monazite cerous phosphate(001), O termination above 2 O by r2SCAN+U => energy of occupied surface states above the valence band maximum 0.10 eV, mean of the two principal surface stresses (tension positive) 1.9 N/m